{"compound": "amorphous indium zinc oxide with an atomic In:Zn ratio of 1:1", "system": "O atom (neighbours Zn at 1.92 Å (which has 4 O), Zn at 1.95 Å (4 O), Zn at 1.97 Å (3 O), In at 2.28 Å (6 O); 3.37 Å from the defect) at an O vacancy (charge +1; the missing O was bonded to 1 In and 2 Zn; nearest metals Zn at 1.7 Å, Zn at 2.0 Å, In at 2.4 Å, In at 3.4 Å and Zn at 3.6 Å)", "method": "r2SCAN", "remark": "not checked against measurements; a learned potential made the glass; the structure isn't a minimum in HSE06; it may ionize in a larger cell; this form is never the stable one in HSE06", "Fermi contact coupling A_iso of ¹⁷O [MHz]": -39.3, "principal ¹⁷O HFCC (smallest in magnitude) [MHz]": -30.0, "intermediate-magnitude ¹⁷O A-tensor principal component [MHz]": -30.3, "largest-magnitude principal value of the ¹⁷O hyperfine tensor [MHz]": -57.8}
{"compound": "gaseous nPrOH⁺", "system": "doublet, cation of: 1-propanol", "method": "ωB97X-D3(BJ)", "shortest distance between bonded carbon and hydrogen atoms [Å]": 1.089, "longest C-H bond [Å]": 1.103, "shortest bond distance r(C–C) [Å]": 1.482, "C-C bond length (max.) [Å]": 1.849, "d(C-O) [Å]": 1.317, "d(O-H) [Å]": 0.973}
{"compound": "elemental silicon", "space_group": "Fd-3m, no. 227", "system": "iron interstitial at the 90° Shockley partial, Burgers vector 1/6⟨112⟩, line along ⟨110⟩, glide plane (111), core structure: glide set, with the double-period reconstruction, one defect per 15.4 Å of line", "method": "r2SCAN", "remark": "not checked against measurements", "core-site defect level (+1/0) above bulk Ev [eV]": 0.12, "charge transition level ε(+1/0) in the bulk, relative to the VBM [eV]": 0.15}
{"compound": "ZnEt2 adsorbed on Ru(0001), with a quarter layer of O in hcp hollows (2×2)", "system": "non-dissociative adsorption, θ = 0.57 nm⁻²", "method": "rev-vdW-DF2", "remark": "at best metastable, as a reacted form is lower in r2SCAN+rVV10", "d_min(H_ads-Ru_surf) [Å]": 1.95}
{"compound": "1,2,4-triazole adsorbed on bare θ-TaN(0001), ending in Ta", "system": "non-dissociative adsorption, θ = 1.12 nm⁻²", "method": "rev-vdW-DF2", "remark": "the same calculation in r2SCAN+rVV10 missed its lab check; the surface is metastable, as it has a lower form", "adsorbate binding energy Eb (more negative = stronger binding) [eV]": -2.96}
{"compound": "InGaZnO4 quenched into the amorphous state at 3 K ps⁻¹", "system": "Ga atom (bonded to 4 O; 3.15 Å from the defect) at an O vacancy (charge +2; the missing O was bonded to 2 In and 1 Ga; nearest metals In at 2.5 Å, In at 2.6 Å, Ga at 2.6 Å, Ga at 3.2 Å and Zn at 3.2 Å)", "method": "LAK on r2SCAN geometries", "remark": "such values missed their lab check; a learned potential made the glass", "⁷¹Ga C_Q [MHz]": 14.0}
{"compound": "tungsten monocarbide", "space_group": "P-6m2, no. 187", "system": "vacancy-assisted Mn migration, W-site substitutional–vacancy pair, vacancy also on the W site", "method": "PBEsol on r2SCAN geometries", "remark": "the same calculation in r2SCAN missed its lab check", "activation energy of diffusion at a fixed vacancy concentration [eV]": 3.86}
{"compound": "YF3(010)", "system": "ligand transfer F* + AlCl(CH3)2 → CH3* + AlFCl(CH3), which hands CH3 to a top Y atom (originally bonded to 8 F), 1.66 nm² cell", "method": "r2SCAN+rVV10", "remark": "not checked against measurements", "pre-reaction adsorption energy, negative for a bound state [eV]": -1.59, "reaction energy at infinite separation of both reactants and products [eV]": 0.95, "reaction energy with products still adsorbed, relative to the separated reactants [eV]": -1.25, "E_des of the gaseous product [eV]": 2.20}
{"compound": "gas-phase dissociation Ru(cod)(CO) → Ru(cod) + CO", "system": "cod: 1,5-cyclooctadiene", "method": "B2GP-PLYP-D3(BJ)//ωB97X-D3(BJ)", "remark": "not checked against measurements", "bond cleavage energy at 0 K [eV]": 1.92}
{"compound": "BeSiZr", "space_group": "P63/mmc, no. 194", "system": "structure optimized with r2SCAN", "method": "LAK", "Fermi velocity averaged over the Fermi surface [×10⁵ m/s]": 6.02}
{"compound": "wurtzite GaN", "space_group": "P63mc", "system": "W on Ga's site, charge +3, no free-carrier scattering, 1e20 defects/cm³, 300 K, relaxation-time approximation", "method": "HSE06 (partly with r2SCAN force constants) + T-matrix and Boltzmann transport", "remark": "the same calculation in r2SCAN missed its lab check on dopants that give free carriers; the defect's scattering is probably a little low; from a small supercell, whose images affect the defect strongly", "cut-off frequency below which phonon modes account for 50% of the lattice heat conduction [THz]": 1.6, "cutoff phonon mean free path for 50% accumulation of κ_lat [nm]": 1200}
{"compound": "amorphous Si3N4 surface with 4.3 NH2 nm⁻² and 4.3 NH nm⁻²", "system": "reaction [C11H19O2]* + Ru(EtCp)2 → EtCp* + [C11H19O2]Ru(EtCp) (Ru(EtCp)2 = bis(ethylcyclopentadienyl)ruthenium) at a full inhibitor layer of 2,2,6,6-tetramethyl-3,5-heptanedione (enol) (bound by Hthd + NH2* → C11H19O2* + NH3; 1.7 per nm²), less one molecule per cell,, 10 Pa gas pressure, 1.16 nm² cell", "method": "transition-state theory on rev-vdW-DF2//r2SCAN+rVV10", "remark": "not checked against measurements; crowded by its periodic images; from a constrained structure, not a true saddle; its edge-sharing tetrahedra may be unusually reactive; one patch of a glass that a learned potential made; the final products' energy is unknown; the reference layer relaxed to a lower form; the slab has a lower form; with estimated vibrations", "log10 of the net rate per site in s⁻¹ at 150 °C, ignoring competing reactions": -76.6, "log10 of the net rate per site in s⁻¹ at 250 °C, ignoring competing reactions": -62.2, "log10 of the net rate per site in s⁻¹ at 350 °C, ignoring competing reactions": -52.5}
{"compound": "(100) slab in vacuum with 6 cation layers cleaved from bulk θ-Al2O3 (space group C2/m)", "system": "2 H2O adsorbed per side per 33 Å², (2×1) surface unit cell, indices of the 11.8 × 2.9 × 5.6 Å bulk cell", "method": "r2SCAN on r2SCAN+rVV10 geometries", "remark": "not checked against measurements; sensitive to the arrangement of H", "size of the vacuum-level shift from one face to the other [eV]": 0.00}
{"compound": "the gas-phase reaction Ti(NEt2)4 + H2 → TiH(NEt2)3 + HNEt2", "method": "ωB97M-V//PBE0-D3(BJ)", "remark": "not checked against measurements", "one-step enthalpic barrier at 298 K, measured from the isolated reactants [kJ/mol]": 117.3, "one-step Gibbs activation energy at 298 K and 1 bar with respect to the free reactants [kJ/mol]": 158, "one-step Gibbs activation energy at 500 K and 1 bar with respect to the free reactants [kJ/mol]": 186, "one-step Gibbs activation energy at 700 K and 1 bar with respect to the free reactants [kJ/mol]": 215}
{"compound": "amorphous SiO2 with 4.1 OH per nm²", "system": "reaction O-H* + WF6 → O-WF5* + HF at a full inhibitor layer of acetic acid (bound by AcOH + OH* → C2H3O2* + H2O; 3.4 per nm²), 1.45 nm² cell", "method": "HSE06-D3(BJ)//r2SCAN+rVV10", "remark": "not checked against measurements; one patch of a glass that a learned potential made; the slab has a lower form", "apparent activation energy relative to the separated reactants [eV]": 1.69, "ΔE‡ (from the adsorbed state) [eV]": 2.14, "change in transition-state energy on inhibition, inhibited minus uninhibited, most favourable site on each surface [eV]": 1.60, "adsorbed-product state energy with respect to the isolated reactants [eV]": 0.73, "reaction energy including product desorption, relative to the separated reactants [eV]": 0.88}
{"compound": "near-interfacial V_O in an amorphous Al2O3/SiO2 bilayer, both layers amorphous", "system": "4.1 Å into the amorphous Al2O3 from interface 2, site bonded to 3 Al, EF at the VBM of amorphous Al2O3, vs. O2 molecules", "method": "HISS", "remark": "one site in one model; includes a wider rearrangement of the stack; not converged with the cell's size; an unsure charge correction; a lower structure may be missing; not checked against measurements", "formation energy of the defect with charge q = +2 [eV]": -3.18}